First-principles data

We ran r2SCAN on ZrTaGe₂Si₂ (C2) (remark: doubtful: it includes the strain energy of another functional's geometry) and found that its ΔEf is -0.4 eV atom⁻¹.